DFT results

Task: estimate the r2SCAN on r2SCAN+rVV10 geometries result for a Si atom (in C4H12NSi; bonded to N and 2 C, and to C of the surface) of reacted SiMe3(NMe2) (split into C4H12NSi (on C) and CH3 (on C)) on bare diamond(100), with symmetric dimers (2×1) (coverage 0.99 per nm²) (remark: other products may be lower).
Answer: ground-state Bader charge of Si 2.81 e, Bader charge on Si in the core-hole state, including the charge of the hole 1.90 e and Bader electrons gained by the adsorbate upon core-hole creation (overestimates the charge transfer) 0.72

Task: estimate the r2SCAN result for interstitial Pt (Pt_i) in 4H-SiC (4H host, defect charge 0).
Answer: q_Bader(Si) for one atom 3.2 Å from the defect center 2.71 e, q_Bader(Si) for one atom 3.5 Å from the defect center 2.76 e and q_Bader(C) for one atom 3.8 Å from the defect center -2.76 e

Q: What does r2SCAN on r2SCAN+rVV10 geometries give for a surface Si atom (bonded to 3 Si, and to Hf of the adsorbate; 1.0 Å below the adsorbate-free surface's top heavy atom) beside intact adsorbed HfCl4 on clean silicon (111) surface with its 2×2 adatom–rest-atom reconstruction (adsorbate coverage of 0.65 per nm²) (remark: the real surface's full reconstruction is left out; partly dissociated, with a bond stretched by over 18%; at best metastable, as a reacted form is lower)?
A: The ground-state Bader charge of Si is -0.01 e and the Bader charge on Si in the core-hole state, including the charge of the hole is -1.46 e.

Task: estimate the r2SCAN on r2SCAN+rVV10 geometries result for a Si atom (in SiH3; bonded to 3 H, and to Ge of the surface) of the adsorbed product of the step SiH3(NiPr2) → SiH3* + NiPr2* on pristine p(2×2)-reconstructed Ge(100) with buckled dimers (adsorbate coverage of 0.78 per nm²) (remark: the product may have lower forms).
Answer: ground-state Bader charge of Si 2.05 e, Bader charge on Si in the core-hole state, including the charge of the hole 1.14 e and Bader electrons gained by the adsorbate upon core-hole creation (overestimates the charge transfer) 0.74

Q: What does r2SCAN on r2SCAN+rVV10 geometries give for a Si atom (bonded to 3 C and Cl) of intact adsorbed SiMe3Cl on bare amorphous Al2O3 (coverage 0.90 per nm²) (remark: one small patch, and a learned potential made the glass; at best metastable, as a reacted form is lower)?
A: The ground-state Bader charge of Si is 2.79 e, the Bader charge on Si in the core-hole state, including the charge of the hole is 1.83 e and the Bader electrons gained by the adsorbate upon core-hole creation (overestimates the charge transfer) is 0.09.

Task: estimate the r2SCAN on r2SCAN+rVV10 geometries result for a Si atom (in F3Si; bonded to 3 F, and to O of the surface) of reacted SiF4 (split into F3Si (on O) and F (on In)) on clean (111) facet of bixbyite-structured In2O3 (adsorbate coverage of 0.56 per nm²) (remark: other products may be lower).
Answer: ground-state Bader charge of Si 3.25 e, Bader charge on Si in the core-hole state, including the charge of the hole 3.56 e and Bader electrons gained by the adsorbate upon core-hole creation (overestimates the charge transfer) 0.31

Q: What does r2SCAN give for the F-vacancy pair (FO–VZr) in zircon (ZrSiO4) (charge -3, atom: Si with 3 O at 1.60 Å and 1 F at 1.62 Å, 1.6 Å from the defect)?
A: The ground-state Bader charge of Si is 3.19 e and the Δq_Bader(Si) relative to the pristine bulk is 0.00 e.

Task: estimate the r2SCAN result for Si on Ga's site next to a vacancy of As in CuAu-I ordered InGaAs2 [P-4m2] (In and Ga in alternate (001) planes (the real alloy is mostly random), charge 0, atom: Si with 3 As at 2.44 to 2.47 Å, part of the defect) (remark: the vacancy's electrons may be shared out unevenly).
Answer: ground-state Bader charge of Si 0.61 e